cyclo[C(CHCH)CHCHCHCHCH](ads) on Mo(321) | optB88-vdW//rev-vdW-DF2 (remark: the same calculation in rev-vdW-DF2 missed its lab check) | formation energy (against CH4(g) and H2(g)) 5.72 eV
P21/c ZrO2 with 6.25% of the cations replaced by Y and 6.25% by Ta, stress-free, one quasi-random Zr28Y2Ta2O64 cell | r2SCAN+rVV10 | mean Born effective charge of Y 3.99 e | mean Born effective charge of Zr 5.30 e | mean Born effective charge of Ta 6.32 e | mean Born effective charge of O -2.64 e
electron-induced dipolar dissociation of gaseous BF(NH3) into F⁻ and B(NH3)⁺ | PBE0-D3(BJ)//ωB97X-D3(BJ) (remark: not checked against measurements) | thermochemical threshold energy at 0 K 9.88 eV
single gas-phase pair of neutral N and Pd atoms, lowest electronic state found, head-on collision, by centre-of-mass energy | scalar-relativistic PBE0 (remark: not checked against measurements) | distance of closest approach (at 1000 eV) 0.4306 Å | distance of closest approach (at 3000 eV) 0.2791 Å
the gas-phase addition WO2Cl2 + HI → WO(OH)Cl2I | transition-state theory with Eckart tunneling on PBE0-D3(BJ)//ωB97X-D3(BJ) (remark: not checked against measurements; part of the path wasn't followed, so the barrier may be higher; may be far slower at low pressure) | log10 of the rate constant in cm³ molecule⁻¹ s⁻¹ (100 °C, high-pressure limit) -18.1 | log10 of the rate constant in cm³ molecule⁻¹ s⁻¹ (200 °C, high-pressure limit) -17.2 | log10 of the rate constant in cm³ molecule⁻¹ s⁻¹ (300 °C, high-pressure limit) -16.5 | log10 of the rate constant in cm³ molecule⁻¹ s⁻¹ (400 °C, high-pressure limit) -16.1
indium monophosphide (No. 216), intrinsic Frank partial, Burgers vector 1/3⟨111⟩, line along ⟨110⟩, fault plane (111), lowest core structure found, dipole array with cores 18 Å apart | HSE06 on r2SCAN geometries (remark: this method missed its lab check) | highest filled level above the bulk valence band (over both cores, with a bulk gap of 1.36 eV) 0.13 eV | lowest empty level above the bulk valence band (over both cores, with a bulk gap of 1.36 eV) 1.36 eV
non-crystalline In-Zn oxide of metal composition In:Zn = 1:5, Zn atom (neighbours O at 1.93, 1.96, 1.97 and 2.02 Å; nearest metal Zn at 2.97 Å; 2.41 Å from the defect) at interstitial H (charge 0; as H on metal; nearest metals Zn at 1.7 Å, Zn at 1.7 Å, Zn at 2.4 Å, Zn at 2.5 Å and Zn at 2.9 Å) | LAK on r2SCAN geometries (remark: a learned potential made the glass; the structure isn't a minimum in HSE06; this form is never the stable one in HSE06) | net s spin on the atom (in its PAW sphere) -0.002 electrons | net p spin on the atom (in its PAW sphere) -0.002 electrons | net d spin on the atom (in its PAW sphere) 0.007 electrons
common salt (No. 225), (110) surface plane, 15.8 Å slab, relaxed in the 1×1 cell, cut between atomic planes 1.98 Å apart, with Na and Cl outermost on both sides, for the Na atom 0.17 Å below the outermost atom | DFT-r2SCAN | outward displacement from the bulk site -0.18 Å | lateral displacement from the bulk site 0.00 Å | Bader charge 0.89 e | shortest Na-Cl distance 2.69 Å
InGaZnO4 with an amorphous structure, O atom (bonded to 2 In and 1 Ga; to 1 In and 2 Ga without the defect; 3.38 Å from the defect) at interstitial H (charge -1; as a hydroxyl; nearest metals Ga at 2.3 Å, In at 2.4 Å, Ga at 2.4 Å, Ga at 2.6 Å and In at 3.0 Å) | DFT-r2SCAN (remark: such values missed their lab check; a learned potential made the glass; metals trap two of the electrons, and in HSE06 such forms are almost never as stable as charge +1; includes a lasting rearrangement of the glass; the sign means little, as η is near 1) | quadrupole coupling C_Q of ¹⁷O 5.18 MHz | field-gradient asymmetry η 0.91
bare Ru(0001) surface, reaction HfI4 → HfI4* (between the inhibitors) at a full inhibitor layer of bis(dimethylamino)dimethylsilane (bound by SiMe2(NMe2)2 → SiC6H17N2* + ½ H2; 1.9 per nm²), 1.57 nm² cell, gas at 10 Pa | transition-state theory on rev-vdW-DF2//r2SCAN+rVV10 (remark: not checked against measurements; from a constrained structure, not a true saddle; the inhibitors move aside, over an unknown barrier; the top may be a constrained point on the way into the layer; with estimated vibrations) | Arrhenius activation energy of the reaction from the adsorbed state (250 °C) 0.83 eV | log10 of the rate constant of the reaction from the adsorbed state in s⁻¹ (250 °C) 4.8 | log10 of the reverse rate constant in s⁻¹ (250 °C) -12.0 | log10 of the reaction probability per collision (250 °C) -9.9
the aqueous cleavage of the Zn-O bond of Zn(OH)(H2O)2-OGa(OH)2(H2O) (a cluster model of an oxide of In, Ga, Zn or Sn, such as IGZO or ITO) by oxalic acid, 3 further explicit waters, etchant at 1 mol/L, a path on which the metal first binds the new group | ωB97M-V/C-PCM//B3LYP-D4 (remark: this method missed its lab check; includes the metal's uptake of water; the metal may hold too few waters; forms with a further bridge, which can be much lower, were left out) | Gibbs energy of the reactant complex relative to the separated reactants (25 °C) -34.8 kJ/mol | Gibbs energy of the first transition state relative to the separated reactants (Zn-O forms, 25 °C) -25.1 kJ/mol | Gibbs energy of the first intermediate relative to the separated reactants (with the bond whole and a new group other than water on the metal, 25 °C) -57.8 kJ/mol | Gibbs energy of the second transition state relative to the separated reactants (Zn-O forms, 25 °C) -46.7 kJ/mol | Gibbs energy of the second intermediate relative to the separated reactants (with the bond whole and a new group other than water on the metal, 25 °C) -67.1 kJ/mol | Gibbs energy of the third intermediate relative to the separated reactants (with the bond whole and a new group other than water on the metal, 25 °C) -67.5 kJ/mol
bimolecular oxidative-addition reaction between RhCl(PF3)2(g) and Si2H6(g) producing Rh(SiH3)2Cl(PF3)2(g) | transition-state theory with Eckart tunneling on PBE0-D3(BJ)//ωB97X-D3(BJ) (remark: the same calculation in ωB97M-V missed its lab check on rates; in ωB97M-V at 300 °C it's limited by collisions, so only an upper bound; overstated, as the saddle lies below the reactants; may be far slower at low pressure) | log10 of the rate constant in cm³ molecule⁻¹ s⁻¹ (100 °C, high-pressure limit) -9.5 | log10 of the rate constant in cm³ molecule⁻¹ s⁻¹ (200 °C, high-pressure limit) -9.5 | log10 of the rate constant in cm³ molecule⁻¹ s⁻¹ (300 °C, high-pressure limit) -9.4 | log10 of the rate constant in cm³ molecule⁻¹ s⁻¹ (400 °C, high-pressure limit) -9.4
gas-phase dissociation Hf(OMe)4(NCMe) → Hf(OMe)3(NCMe) + OCH3, NCMe: acetonitrile | PBE0-D3(BJ)//ωB97X-D3(BJ) (remark: not checked against measurements) | bond dissociation energy at 0 K 3.95 eV
Al/Ru-terminated RuAl(110) with one Al atom 2.1 Å below the surface replaced by Pt | RPBE on rescaled rev-vdW-DF2 geometries (remark: the same calculation in rev-vdW-DF2 missed its lab check on pure metals) | substitution energy (Pt taken from solid Pt, Al returned to solid Al) 1.61 eV | segregation energy (from the like site 4.2 Å deep, negative if this site is favored) -0.06 eV
the gas-phase protolysis ScCl3 + HI → ScCl2I + HCl | collision-limit rate theory on ωB97M-V//ωB97X-D3(BJ) (remark: this method missed its lab check on rates; no saddle was found, and the real rate may be far lower) | log10 of an upper bound on the reaction probability per collision (100 °C, high-pressure limit) -1.4 | log10 of an upper bound on the reaction probability per collision (200 °C, high-pressure limit) -1.1 | log10 of an upper bound on the reaction probability per collision (300 °C, high-pressure limit) -0.9 | log10 of an upper bound on the reaction probability per collision (400 °C, high-pressure limit) -0.7
unmodified anatase TiO2(101), etch step CF4(g) → CF3 (on 1 O) + F (on 1 Ti) (CF4 breaking its C-F bond), 1.16 nm² cell | HSE06-D3(BJ)//r2SCAN+rVV10 (remark: not checked against measurements) | adsorption energy before reaction (negative if bound) -0.22 eV | reaction energy (from the separated reactants to the product) -1.20 eV
dried amorphous SiO2, with strained, exposed Si and 1.4 free OH per nm², reaction SiH4 → SiH3* + H*, 1.45 nm² cell | HSE06-D3(BJ)//r2SCAN+rVV10 (remark: r2SCAN+rVV10 missed its lab check on barriers; one patch of a glass that a learned potential made; the slab has a lower form) | activation barrier (from the adsorbed state) 0.38 eV | transition-state energy (relative to the separated reactants) -0.02 eV
zircon-type ZrSiO4, interstitial hydrogen (H_i), charge -1 | DFT-r2SCAN (remark: such values missed their lab check; the frozen core may make Si's shifts 10 to 20% too large) | initial-state Si 2p binding-energy shift from the perfect crystal (mean over 2 atoms 1.6 Å from the defect's centre) -0.31 eV
Ru in place of one Si atom in the top plane of the Ru/Si-terminated CsCl-type RuSi(110) surface | BEEF-vdW on rescaled rev-vdW-DF2 geometries (remark: the same calculation in rev-vdW-DF2 missed its lab check on pure metals) | substitution energy (Ru taken from solid Ru, Si returned to solid Si) 2.28 eV | segregation energy (from the like site 4.2 Å deep, negative if this site is favored) -0.55 eV
MgO (Fm-3m), H on O's site, charge +1, no free-carrier scattering, 1e20 defects/cm³ | PBEsol (partly with r2SCAN force constants) + T-matrix and Boltzmann transport (remark: the same calculation in r2SCAN missed its lab check on dopants that give free carriers; the defect's scattering is probably a little low) | lattice thermal conductivity at 200 K 75.5 W/(m K) | lattice thermal conductivity at 400 K 35.8 W/(m K) | lattice thermal conductivity at 600 K 22.7 W/(m K)
amorphous Ga-Zn oxide (Ga:Zn = 1:5), H atom (neighbours Ga at 1.70 Å (which has 3 O), Ga at 1.73 Å (3 O); nearest O at 2.65 and 2.68 Å) at an O vacancy holding one H (charge 0; as H on metal; the missing O was bonded to 2 Ga and 1 Zn; nearest metals Ga at 1.9 Å, Ga at 2.0 Å, Ga at 2.5 Å, Zn at 2.5 Å and Zn at 3.1 Å) | HSE06 on r2SCAN geometries (remark: a learned potential made the glass; this form is never the stable one in HSE06) | net s spin on the atom (in its PAW sphere) 0.005 electrons
threefold-coordinated C atom with one dangling bond and three Si neighbours, near the interface between SiO2 and the polar (0001) and (000-1) faces of 4H-SiC (model no. 4), 1.0 Å into the 4H-SiC from interface 2, the C face, (000-1), of 4H-SiC against SiO2 | DFT-r2SCAN (remark: one site in one model; the same calculation in HSE06 failed its lab check) | transition level above valence band of 4H-SiC (0/-1) 1.29 eV
aqueous half-reaction [Au(OH)3(H2O)] + 2 H⁺ + 2 e⁻ ⇌ [Au(OH)(H2O)] + 2 H2O | ωB97M-V/SMD//B3LYP-D4 with no outer waters (remark: this method missed its lab check; the method's mean absolute error on like measurements is 0.49 V) | standard reduction potential vs SHE 1.35 V
adsorbed acetylacetonato complex Ir(C2H4)2(acac) on Ir(111), acac: acetylacetonate | rev-vdW-DF2 | longest C-O bond length within the adsorbate 1.43 Å
baddeleyite (zirconium(IV) oxide), interstitial potassium (K_i), in the growth that favours it most, with chemical potentials relative to the elements of -0.01 eV for K | r2SCAN with HSE06 band edges (remark: a lower state may be missing; the defect may not keep this charge in a larger cell; not checked against measurements) | formation energy with Fermi level at valence band top (charge -1) 11.45 eV
gaseous SiEt(NMe2)3, name: tris(dimethylamino)(ethyl)silane | binary-encounter-Bethe (BEB) theory on Hartree-Fock orbitals with an ωB97M-V threshold (remark: not checked against measurements) | electron-impact ionization rate coefficient (Maxwellian electrons, kT = 2 eV) 9e-16 m³/s | electron-impact ionization rate coefficient (Maxwellian electrons, kT = 3 eV) 6.2e-15 m³/s | electron-impact ionization rate coefficient (Maxwellian electrons, kT = 5 eV) 3.9e-14 m³/s | electron-impact ionization rate coefficient (Maxwellian electrons, kT = 10 eV) 2.1e-13 m³/s
amorphous 1:4:1 indium-gallium-zinc oxide, Ga atom (bonded to 4 O; 2.90 Å from the defect) at an O vacancy (charge +2; the missing O was bonded to 1 In and 2 Ga; nearest metals Ga at 2.4 Å, In at 2.5 Å, Ga at 2.9 Å, Ga at 2.9 Å and Ga at 3.3 Å) | DFT-r2SCAN (remark: such values missed their lab check; a learned potential made the glass) | quadrupole coupling C_Q of ⁷¹Ga -10.9 MHz | field-gradient asymmetry η 0.58
tungsten silicide, [3-31] step on the (110) surface, C11b structure, unreconstructed, one layer high, from the vicinal (4 3 -3) surface with terraces 7.9 Å wide | RPBE on rescaled PBEsol geometries (remark: such dipoles came out smaller than the few measured ones) | step dipole moment per period (positive if it lowers the work function) 0.022 D
reaction Cu(cod)* + O* → Cu(cyclo[CH2CH2CHCHCH2CHCHCH])* + OH* on Cu(111), cod: 1,5-cyclooctadiene | rev-vdW-DF2 (remark: this method puts whole depositions too far uphill) | reaction energy (each species adsorbed separately) 0.30 eV
polar orthorhombic (Pca21) Hf0.5Zr0.5O2 with Sc on 12.5% of the cation sites and compensating vacancies on 3.12% of the O sites, (111) film at 0% biaxial strain, one quasi-random Hf14Zr14Sc4O62 cell | r2SCAN+rVV10 | volume per cation site 33.49 Å³ | mean polar displacement of the anions from their fluorite sites 0.218 Å | mean in-plane stress (positive if tensile) 0.6 GPa
single gas-phase pair of neutral Rb and Os atoms, lowest electronic state found, spin-unrestricted | scalar-relativistic r2SCAN | net number of unpaired spins (0.8 Å apart) 1 | net number of unpaired spins (0.9 Å apart) 1 | net number of unpaired spins (1 Å apart) 1 | net number of unpaired spins (1.1 Å apart) 1 | net number of unpaired spins (1.2 Å apart) 1 | net number of unpaired spins (1.3 Å apart) 1
amorphous 1:3:2 indium-gallium-zinc oxide, O atom (neighbours Ga at 1.85 Å (which has 4 O), In at 2.14 Å (4 O), Zn at 2.14 Å (4 O), Zn at 2.16 Å (5 O); 2.4 Å from the defect) at an O vacancy (charge +2; the missing O was bonded to 1 In, 1 Ga and 2 Zn; nearest metals In at 2.4 Å, Zn at 2.5 Å, Zn at 2.8 Å, Ga at 3.0 Å and Ga at 3.3 Å) | LAK with a full core hole on r2SCAN geometries (remark: such values missed their lab check; a learned potential made the glass) | shift of the onset of the O K-edge absorption (relative to the same atom without the defect) 0.03 eV | shift of the centroid of the O K-edge absorption (relative to the same atom without the defect) -0.12 eV